DFT results

formula	space group	case	method	remark	result
niobium-doped WS2 with a dopant concentration of 10^20.4 cm⁻³, annealed at 425 °C after growth at 600 °C, an anion share of 0.3 and a hydrogen partial pressure of 10^−3.5 bar	-	-	VASP (PBEsol with hybrid band edges)	hydrogen from H2 or its compound with the anion, whichever gives it the lower chemical potential; an upper limit	log₁₀(compensating charge density/cm⁻³) 12
Ta3VB8	P6/mmm	-	DFT-r2SCAN	-	D_calc 10.61 g/cm3; formation energy with respect to competing phases 46 meV per atom; cohesive energy per atom 7.21 eV/atom; N(EF) 0.25 per eV per atom
ZnAl2O(BO3)2	R32	-	r2SCAN+rVV10	-	ΔEf -2.70 eV/atom
AgS	Fm-3m	(311) surface	DFT-r2SCAN	perhaps lowered by a distortion	γ_surf 0.48 J m-2
ZnTe:P ([P] = 10^19.2 cm⁻³, growth temperature 1000 °C, anion share 0.3)	-	-	VASP (PBEsol with hybrid band edges)	-	log10 of the hole concentration in cm⁻³ 19.19; acceptor level measured from the valence-band edge 0.0447 eV; log₁₀(compensating charge density/cm⁻³) 17.6; supersaturation Δμ -0.0585 eV
PtRhF5	C2/c	-	DFT-r2SCAN	-	D_calc 6.91 g/cm3; cohesive energy per atom 3.70 eV/atom
CdInIO6	P321	-	HSE06+D3	-	calculated bandgap energy 2.53 eV
Co3AlO6(11-20) surface	R3	without spin polarization	DFT-r2SCAN	may be polar	γ_surf 2.43 J m-2
La3Rh4Ge4	I4/mmm	-	DFT-r2SCAN	-	net magnetic moment μ 0.09 μ_B/atom
Dy6Ni16Ga7	Fm-3m	-	DFT-r2SCAN	-	D_calc 9.44 g/cm3; formation energy with respect to competing phases 16 meV per atom; N(EF) 0.76 per eV per atom
Ca2Pt3Ga	R-3m	-	DFT-r2SCAN	-	ΔEf -1.05 eV/atom
Zr3ICl2	C2/m	-	PET-MAD, harmonic, on a structure that the potential relaxed and DFT didn't	-	lowest Γ-point optical phonon frequency from a machine-learned potential (negative if imaginary) 67 cm-1; ω_max(Γ) (MLIP, no LO-TO splitting) 279 cm-1; minimum phonon frequency over cell-doubling q-points with a machine-learned interatomic potential (negative values denote imaginary frequencies) 8 cm-1; MLIP minimum phonon frequency ω_min (negative if imaginary, otherwise 0) 0 cm-1; phonon ω_max (MLIP) 279 cm-1; mean phonon frequency ⟨ω⟩ (MLIP) 163 cm-1
PrRh3B2	P6/mmm	-	DFT-r2SCAN	4f moments left out	net magnetic moment μ 0.00 μ_B/atom
GdNpO4	P4/mmm	-	DFT-r2SCAN	the magnetic order is undecided	net magnetic moment μ 1.50 μ_B/atom
Si: silicon with 1 C and 2 Si added, in charge state +2, structure 3ec8ce	-	-	DFT-r2SCAN	-	energy change from the start -0.44 eV
ordered Hf0.5Zr0.5Br2Cl2	P2/c	-	r2SCAN+rVV10	-	net magnetic moment μ 0.00 μ_B/atom
AgGaSnS4	I-4	-	r2SCAN+rVV10	-	D_calc 4.26 g/cm3; formation energy with respect to competing phases 37 meV per atom; cohesive energy per atom 3.68 eV/atom
ordered Cd0.5Zn0.5Se0.5S0.5(11-20) surface	P3m1	-	r2SCAN+rVV10	-	γ_surf 0.51 J m-2
solid solution of 45 mol% GaAs in AlAs, Be-doped at a level of 10^18.5 cm⁻³, after growth at 700 °C with anion share 0.5	-	-	HSE (33% exact exchange) defect energies in mass action	-	log10 of the hole concentration in cm⁻³ 18.33; supersaturation Δμ -0.165 eV
Cd4In3Ga5S16	P-4	-	r2SCAN+rVV10	-	calculated bandgap energy 2.34 eV
Ga-doped Si (2×10¹³ cm⁻³) under +0.38% strain	-	-	effective-mass theory with HSE06 parameters	-	root-mean-square radius 2.42 nm
O-bridged Si dimer terminated by Br (left) and H (right)	-	-	DFT-PBE	-	strain and steric energy 0.18 eV per dimer; ionization energy 5.31 eV
ZnSnF6	Pn-3	-	r2SCAN+U, scaled to measurement	-	r2SCAN+U-derived photon energy of Mn(II) emission 2.23 eV
BPSe2S2	P1	-	r2SCAN+rVV10	-	shear modulus μ 28 GPa; elastic modulus (E) 67 GPa